Computed values

Ba<sub>2</sub>Ac<sub>2</sub>GeSe<sub>2</sub>S (space group Pmma) | r²SCAN | B<sub>0</sub>: 48 GPa